According to HSE06 hybrid DFT, Cr2N (space group I41/amd, tetragonal) (remark: doubtful: it includes the strain energy of another functional's geometry) has a formation energy per atom of 0.47 eV per atom. In experiments on Cr2N (P-31m), the formation enthalpy is -114.22 kJ/mol (298 K).

At the DFT (PBEsol) level, WSiC2 (space group P63mc, hexagonal) shows a formation energy per atom of 0.32 eV per atom.

At the optPBE-vdW level, MnP-type VS (remark: doubtful: it includes the strain energy of another functional's geometry) shows a formation energy per atom of -1.00 eV per atom. In the lab, VS (B8, P63/mmc) shows a formation enthalpy of -188 kJ/mol, or -0.974 eV/atom (298 K).

At the PET-OMat-S (machine-learned potential) level, Ni3Pt3Mn2 (space group Cm, monoclinic) (remark: not the ground state) shows a formation energy per atom of -0.07 eV per atom.

At the DFT (PBEsol) level, NiMnSi (space group Cm, monoclinic) shows a formation energy per atom of -0.43 eV per atom.

At the PET-OMat-S (machine-learned potential) level, AlMo4GeC2 (space group P-6m2, hexagonal) shows a formation energy per atom of -0.16 eV per atom.

At the MACE-MPA-0 (machine-learned potential) level, TiCdP2O8 (space group C2/m, monoclinic) shows a formation energy per atom of -2.46 eV per atom.

According to mBEEF, Hf3AlN (space group Cmcm) (remark: doubtful: it includes the strain energy of another functional's geometry) has a formation energy per atom of -1.00 eV per atom.

According to LAK, Cs2KCrBrCl5 (space group I4mm) (remark: doubtful: it includes the strain energy of another functional's geometry) has a formation energy per atom of -2.06 eV per atom.

According to r2SCAN meta-GGA, Nb2VCr2N5 (space group P-1, triclinic) (P-1 ordering) has a formation energy per atom of -1.00 eV per atom.

At the r2SCAN meta-GGA level, Ba3GeO (space group Pm-3m) shows a formation energy per atom of -1.49 eV per atom.

According to PET-MAD-S 1.6 (machine-learned potential), La3PbTe4 (space group Cmmm, orthorhombic) has a formation energy per atom of -1.45 eV per atom.

According to N12, Ba3Ge2Si2 (space group Immm) (remark: doubtful: it includes the strain energy of another functional's geometry) has a formation energy per atom of -0.42 eV per atom.

At the DFT (PBEsol) level, RhCaH6 (space group R-3m, rhombohedral) shows a formation energy per atom of -0.24 eV per atom.

At the HSE06 hybrid DFT level, PbCO3 (space group Pmmn, orthorhombic) (remark: doubtful: it includes the strain energy of another functional's geometry) shows a formation energy per atom of -1.32 eV per atom. In experiments on PbCO3 (cerussite, Pnma), the formation enthalpy is -699.2 kJ/mol (298.15 K).

At the mBEEF level, Sn6Ge3Si5 (space group R3m, rhombohedral) (remark: doubtful: it includes the strain energy of another functional's geometry) shows a formation energy per atom of 0.16 eV per atom.